PtIrGeSi (Pm) / DFT (PBEsol) / average Ir-site bond length (10 nearest neighbors): 2.660 Å